First-principles data

Crystal  System  Functional  Assigned motion's contribution to the vibrational band [%]
α-cristobalite SiO2(101) with 4.9 single silanols per nm²  band of the bend of OH bonded to Si (mixed with the Si-O stretch of OH bonded to Si; motion of the slab's own bonds; 2 modes per cell) at the reacting site before the step O-H* + SiMe3(NC4H8) → O-SiMe2(NC4H8)* + CH4, 1.6 nm² cell  r²SCAN+rVV10  62